First-principles data

With rVV10, we obtain for SnHgSe2 [P63mc] an elastic modulus C33 of 70.21 GPa, an elastic modulus C44 of 4.36 GPa and a Poisson's ratio νH in the Hill approximation of 0.400.
With DFT-PBEsol, we obtain for PtAl6Ge2 [P-62m] an elastic modulus C33 of 155.3 GPa, an elastic modulus C44 of 45.18 GPa, a Poisson's ratio νH in the Hill approximation of 0.280, a longitudinal acoustic velocity (polycrystalline average) of 5.376 km s⁻¹, a polycrystalline transverse sound velocity of 2.970 km s⁻¹ and a Debye temperature ΘD from the average sound velocity of 385.2 K.
Calculations on NaBeN [P63/mmc] with DFT-PBEsol yield an elastic modulus C33 of 153.8 GPa, an elastic modulus C44 of 45.85 GPa, a Poisson's ratio νH in the Hill approximation of 0.190, a longitudinal acoustic velocity (polycrystalline average) of 9.054 km s⁻¹, a polycrystalline transverse sound velocity of 5.604 km s⁻¹ and a Debye temperature ΘD from the average sound velocity of 854.4 K.
Calculations on Ti2ZnAl3 [P63/mmc] with DFT-PBEsol yield an elastic modulus C33 of 239.8 GPa, an elastic modulus C44 of 82.94 GPa, a Poisson's ratio νH in the Hill approximation of 0.197, a longitudinal acoustic velocity (polycrystalline average) of 7.412 km s⁻¹, a polycrystalline transverse sound velocity of 4.554 km s⁻¹ and a Debye temperature ΘD from the average sound velocity of 603.0 K.
With DFT-PBEsol, we obtain for In2SiO [I-42d] an elastic modulus C33 of 104.3 GPa, an elastic modulus C44 of 30.40 GPa and a Poisson's ratio νH in the Hill approximation of 0.381.
Calculations on IrNiIn4 [P4/mmm] with DFT-PBEsol yield an elastic modulus C33 of 162.6 GPa, an elastic modulus C44 of 36.35 GPa, a Poisson's ratio νH in the Hill approximation of 0.343, a longitudinal acoustic velocity (polycrystalline average) of 3.980 km s⁻¹, a polycrystalline transverse sound velocity of 1.945 km s⁻¹ and a Debye temperature ΘD from the average sound velocity of 238.9 K.
Calculations on ordered Mg0.5Cd0.5S0.5Se0.5 [P4/mmm] with DFT-HSE06 yield an elastic modulus C33 of 129.2 GPa, an elastic modulus C44 of 39.85 GPa, a Poisson's ratio νH in the Hill approximation of 0.267, a longitudinal acoustic velocity (polycrystalline average) of 5.067 km s⁻¹, a polycrystalline transverse sound velocity of 2.856 km s⁻¹ and a Debye temperature ΘD from the average sound velocity of 345.3 K.
With DFT (LDA), we obtain for ScZr2HgN [P4/mmm] an elastic modulus C33 of 269.7 GPa, an elastic modulus C44 of 88.01 GPa, a Poisson's ratio νH in the Hill approximation of 0.271, a longitudinal acoustic velocity (polycrystalline average) of 5.584 km s⁻¹, a polycrystalline transverse sound velocity of 3.131 km s⁻¹ and a Debye temperature ΘD from the average sound velocity of 404.1 K.
With DFT-PBEsol, we obtain for SrRhGe3 [I4mm] an elastic modulus C33 of 151.9 GPa, an elastic modulus C44 of 40.62 GPa, a Poisson's ratio νH in the Hill approximation of 0.304, a longitudinal acoustic velocity (polycrystalline average) of 4.596 km s⁻¹, a polycrystalline transverse sound velocity of 2.439 km s⁻¹ and a Debye temperature ΘD from the average sound velocity of 300.3 K.
Calculations on NaLi2As [R3m] with DFT-PBEsol yield an elastic modulus C33 of 33.75 GPa, an elastic modulus C44 of 7.69 GPa, a Poisson's ratio νH in the Hill approximation of 0.202, a longitudinal acoustic velocity (polycrystalline average) of 4.497 km s⁻¹, a polycrystalline transverse sound velocity of 2.748 km s⁻¹ and a Debye temperature ΘD from the average sound velocity of 329.4 K.
Calculations on CaCo2Si2N [I4/mmm] with DFT-HSE06 yield an elastic modulus C33 of 291.7 GPa, an elastic modulus C44 of 67.80 GPa, a Poisson's ratio νH in the Hill approximation of 0.346, a longitudinal acoustic velocity (polycrystalline average) of 6.960 km s⁻¹, a polycrystalline transverse sound velocity of 3.378 km s⁻¹ and a Debye temperature ΘD from the average sound velocity of 476.0 K.
Calculations on Sr2RhGa [R3m] with DFT-PBEsol yield an elastic modulus C33 of 28.18 GPa, an elastic modulus C44 of 4.83 GPa, a direction-averaged Drude plasma frequency of 3.666 eV, a Drude ħω_p (ab-plane component) of 3.822 eV, a ħω_p,c of 3.334 eV and a direction-averaged ρλ of 18.16 10⁻¹⁶ Ω m².
With DFT-PBEsol, we obtain for BaTiAs2O8 [P-3] an elastic modulus C33 of 66.22 GPa, an elastic modulus C44 of 32.32 GPa, a Poisson's ratio νH in the Hill approximation of 0.209, a longitudinal acoustic velocity (polycrystalline average) of 4.277 km s⁻¹, a polycrystalline transverse sound velocity of 2.595 km s⁻¹ and a Debye temperature ΘD from the average sound velocity of 351.7 K.
Calculations on CaYCu2Ge2 [P-3m1] with HSEsol yield an elastic modulus C33 of 79.62 GPa, an elastic modulus C44 of 47.99 GPa, a Poisson's ratio νH in the Hill approximation of 0.225, a longitudinal acoustic velocity (polycrystalline average) of 4.937 km s⁻¹, a polycrystalline transverse sound velocity of 2.940 km s⁻¹ and a Debye temperature ΘD from the average sound velocity of 362.1 K.
Calculations on Nb4V3Mo2 [P-3m1] with DFT-PBEsol yield an elastic modulus C33 of 273.1 GPa, an elastic modulus C44 of 63.60 GPa, a Poisson's ratio νH in the Hill approximation of 0.389, a longitudinal acoustic velocity (polycrystalline average) of 5.626 km s⁻¹, a polycrystalline transverse sound velocity of 2.401 km s⁻¹ and a Debye temperature ΘD from the average sound velocity of 323.9 K.
Calculations on In2BNAs2 [P3m1] with DFT-PBEsol yield an elastic modulus C33 of 186.6 GPa, an elastic modulus C44 of 19.90 GPa, a Poisson's ratio νH in the Hill approximation of 0.345, a longitudinal acoustic velocity (polycrystalline average) of 4.463 km s⁻¹, a polycrystalline transverse sound velocity of 2.172 km s⁻¹ and a Debye temperature ΘD from the average sound velocity of 273.5 K.
With DFT-PBEsol, we obtain for Ti2SnO6 [P-31m] an elastic modulus C33 of 276.1 GPa, an elastic modulus C44 of 123.6 GPa, a Poisson's ratio νH in the Hill approximation of 0.275, a longitudinal acoustic velocity (polycrystalline average) of 8.200 km s⁻¹, a polycrystalline transverse sound velocity of 4.568 km s⁻¹ and a Debye temperature ΘD from the average sound velocity of 686.7 K.
Calculations on ZrPt2Se4Te2 [P3m1] with rVV10 yield an elastic modulus C33 of 42.67 GPa, an elastic modulus C44 of 19.89 GPa and a Poisson's ratio νH in the Hill approximation of 0.257.
With DFT-PBEsol, we obtain for CuNiSn4 [R-3m] an elastic modulus C33 of 100.1 GPa, an elastic modulus C44 of 30.76 GPa, a Poisson's ratio νH in the Hill approximation of 0.378, a longitudinal acoustic velocity (polycrystalline average) of 3.787 km s⁻¹, a polycrystalline transverse sound velocity of 1.676 km s⁻¹ and a Debye temperature ΘD from the average sound velocity of 205.0 K.
Calculations on Ca3Ag2Zn2P4 [P-3m1] with DFT-PBEsol yield an elastic modulus C33 of 97.11 GPa, an elastic modulus C44 of 35.75 GPa, a Poisson's ratio νH in the Hill approximation of 0.269, a longitudinal acoustic velocity (polycrystalline average) of 5.205 km s⁻¹, a polycrystalline transverse sound velocity of 2.926 km s⁻¹ and a Debye temperature ΘD from the average sound velocity of 359.2 K.
With DFT-r2SCAN, we obtain for InCu3O2 [R-3m] an elastic modulus C33 of 80.91 GPa, an elastic modulus C44 of 4.35 GPa, a Poisson's ratio νH in the Hill approximation of 0.421, a longitudinal acoustic velocity (polycrystalline average) of 3.380 km s⁻¹, a polycrystalline transverse sound velocity of 1.246 km s⁻¹ and a Debye temperature ΘD from the average sound velocity of 168.0 K.
With DFT-PBEsol, we obtain for CdLaZnIn2 [I4mm] an elastic modulus C33 of 107.4 GPa, an elastic modulus C44 of 44.23 GPa, a direction-averaged Drude plasma frequency of 3.812 eV, a Drude ħω_p (ab-plane component) of 4.379 eV, a ħω_p,c of 2.294 eV and a direction-averaged ρλ of 25.23 10⁻¹⁶ Ω m².
Calculations on CaPdGa2Ge [I4mm] with DFT-PBEsol yield an elastic modulus C33 of 142.3 GPa, an elastic modulus C44 of 29.26 GPa, a Poisson's ratio νH in the Hill approximation of 0.333, a longitudinal acoustic velocity (polycrystalline average) of 4.349 km s⁻¹, a polycrystalline transverse sound velocity of 2.178 km s⁻¹ and a Debye temperature ΘD from the average sound velocity of 273.4 K.
With DFT-HSE06, we obtain for SrMg2InSn [I4mm] an elastic modulus C33 of 93.50 GPa, an elastic modulus C44 of 33.36 GPa, a Poisson's ratio νH in the Hill approximation of 0.202, a longitudinal acoustic velocity (polycrystalline average) of 4.293 km s⁻¹, a polycrystalline transverse sound velocity of 2.623 km s⁻¹ and a Debye temperature ΘD from the average sound velocity of 283.8 K.
Calculations on Ca3Mg2Al [P4/mmm] with DFT-PBEsol yield an elastic modulus C33 of 34.37 GPa, an elastic modulus C44 of 35.05 GPa, a direction-averaged Drude plasma frequency of 4.668 eV, a Drude ħω_p (ab-plane component) of 4.739 eV, a ħω_p,c of 4.524 eV and a direction-averaged ρλ of 14.39 10⁻¹⁶ Ω m².
With DFT-PBEsol, we obtain for Ta8Hg [I4/mmm] an elastic modulus C33 of 276.7 GPa, an elastic modulus C44 of 92.58 GPa and a Poisson's ratio νH in the Hill approximation of 0.396.
With DFT-PBEsol, we obtain for Cs6OSe2 [P-3m1] an elastic modulus C33 of 26.19 GPa, an elastic modulus C44 of 5.42 GPa, a Poisson's ratio νH in the Hill approximation of 0.306, a longitudinal acoustic velocity (polycrystalline average) of 2.348 km s⁻¹, a polycrystalline transverse sound velocity of 1.242 km s⁻¹ and a Debye temperature ΘD from the average sound velocity of 124.4 K.
With DFT-PBEsol, we obtain for ordered Hf2Ge0.5Si0.5 [I422] an elastic modulus C33 of 265.4 GPa, an elastic modulus C44 of 122.2 GPa, a direction-averaged Drude plasma frequency of 3.661 eV, a Drude ħω_p (ab-plane component) of 2.853 eV, a ħω_p,c of 4.892 eV and a direction-averaged ρλ of 18.21 10⁻¹⁶ Ω m².
Calculations on SrTa2Pt2 [I4/mmm] with DFT-PBEsol yield an elastic modulus C33 of 155.0 GPa, an elastic modulus C44 of 51.84 GPa, a direction-averaged Drude plasma frequency of 4.103 eV, a Drude ħω_p (ab-plane component) of 4.053 eV, a ħω_p,c of 4.202 eV and a direction-averaged ρλ of 16.55 10⁻¹⁶ Ω m².
Calculations on CaMoB4 [P6/mmm] with DFT-PBEsol yield an elastic modulus C33 of 369.8 GPa, an elastic modulus C44 of 176.9 GPa, a direction-averaged Drude plasma frequency of 4.584 eV, a Drude ħω_p (ab-plane component) of 5.299 eV, a ħω_p,c of 2.626 eV and a direction-averaged ρλ of 14.90 10⁻¹⁶ Ω m².
Calculations on Rb2ZnCl4 [I4/mmm] with AM05 yield an elastic modulus C33 of 36.71 GPa, an elastic modulus C44 of 6.22 GPa, a Poisson's ratio νH in the Hill approximation of 0.293, a longitudinal acoustic velocity (polycrystalline average) of 3.253 km s⁻¹, a polycrystalline transverse sound velocity of 1.761 km s⁻¹ and a Debye temperature ΘD from the average sound velocity of 190.9 K.
With HSE12s, we obtain for Y2ZrN3 [P-3m1] an elastic modulus C33 of 423.1 GPa, an elastic modulus C44 of 157.2 GPa, a Poisson's ratio νH in the Hill approximation of 0.204, a longitudinal acoustic velocity (polycrystalline average) of 8.055 km s⁻¹, a polycrystalline transverse sound velocity of 4.910 km s⁻¹ and a Debye temperature ΘD from the average sound velocity of 680.0 K.